Zr2Zn2In (space group P4/mbm) / r²SCAN / average Zr Bader charge: 1.28 e / average Zn Bader charge: -1.04 e / average In Bader charge: -0.48 e
Y2Ag2US6 (space group C2/m) / r²SCAN / ΔEf: -1.6 eV atom⁻¹
LaCoZr2N4 (space group Cmcm) / r²SCAN / elastic stiffness constant C11: 376 GPa / elastic stiffness constant C12: 118 GPa / elastic stiffness constant C13: 98.7 GPa / elastic stiffness constant C22: 396 GPa / elastic stiffness constant C23: 129 GPa / elastic stiffness constant C33: 351 GPa
Nb2NiIr (space group P4/mmm) / r²SCAN / ΔEf: -0.4 eV atom⁻¹
Rh6ZnAs4 (space group P-6m2) / r²SCAN / calculated VBM–CBM gap: 0.0 eV
Na2TlSnBr6 (space group R3) / HSE / calculated VBM–CBM gap: 0.6 eV
C12H12N4O3 (space group P-1) / r2SCAN+rVV10 / hole effective mass along [011]: 1.9 m_e / mh* at 10° from [1−11]: 5.4 m_e / mh* at 18° from [110]: 25 m_e
PtZnSi (space group Pnma) / r²SCAN / nearest-neighbour Pt–Si distance: 2.44 Å / nearest-neighbour Pt–Zn distance: 2.66 Å
YSc2Au4Si4 (space group Immm) / r²SCAN / ΔEf: -0.7 eV atom⁻¹
Pd8Ga2Si (space group C2/m) / r²SCAN / imaginary part of the interband dielectric function at 3 eV: 11 / imaginary part of the interband dielectric function at 5 eV: 6.0
Ni2CoV3(PO4)6 (space group P1) / r2SCAN+U shifted to the HSE06 gap / zero-frequency electronic refractive index: 1.99 / electronic part of the relative permittivity (εel): 3.98 / n at 589 nm: 2.18 / long-wavelength refractive-index anisotropy: 0.023 / 589 nm birefringence: 0.045 / E_onset (direct absorption, α = 1/μm): 1.40 eV
Cu3Mn4O12 (space group Immm) / r2SCAN+U / calculated VBM–CBM gap: 0.0 eV
CaU3Ti8O24 (space group P-1) / r2SCAN+U / occupation n_2p per O atom: 4.8 / centroid of the occupied O 2p PDOS (E_VBM = 0): -3.95 eV
Nb4MoFe (space group P4/mmm) / r²SCAN / occupation n_4d per Nb atom: 4.2 / occupied Nb 4d band centre relative to EF: -2.08 eV / occupation n_4d per Mo atom: 5.3 / occupied Mo 4d band centre relative to EF: -2.06 eV / occupation n_3d per Fe atom: 6.7 / occupied Fe 3d band centre relative to EF: -2.23 eV
YZr2Ni9 (space group P4/mmm) / r²SCAN / average Bader volume of Y: 12.7 Å³ / average Bader volume of Zr: 12.1 Å³ / average Bader volume of Ni: 13.5 Å³
Li2Cd3Br8 (space group C2/m) / r2SCAN+rVV10 / average Li Bader charge: 0.90 e / average Cd Bader charge: 1.09 e / average Br Bader charge: -0.64 e